Calculations on AuSnP2 (C2/m) with DFT-r2SCAN yield a C44 of 25.3 GPa, a C55 of 47.5 GPa, a C66 of 40.4 GPa, a C15 of 32.9 GPa, a C25 of -19.1 GPa and a C35 of 16.0 GPa.
Calculations on Ge3P4 (P-43m) with DFT-r2SCAN yield a C11 of 112 GPa, a C12 of 39.7 GPa and a C44 of 58.6 GPa.
With DFT-r2SCAN, we obtain for HfTa3Nb (Cmcm) a C44 of 48.7 GPa, a C55 of 42.9 GPa and a C66 of 48.4 GPa.
Calculations on Ba4PdTaO8 (Cmmm) with DFT-r2SCAN (remark: elastically unstable) yield a C11 of 192 GPa, a C12 of 64.9 GPa, a C13 of 84.5 GPa, a C22 of 203 GPa, a C23 of 63.5 GPa and a C33 of 191 GPa.